When a neutral S interstitial (S_{i}) in cubic Hg3ZnS4 (P-43m) (relative to the pure elements, supercell of 32 atoms) is calculated with PBEsol, the formation energy is 1.4 eV.
When hexagonal CaPtSn (P-62m) is calculated with r2SCAN, the density of states within about 0.2 eV of the Fermi level is 0.389 states/eV per atom.